Computed values

PET-OMAD-S (machine-learned potential) predicts that CaPb3S2Se2 (R-3m) has a lowest Γ-point phonon frequency excluding acoustic modes (imaginary reported as negative) of 36.84 1/cm.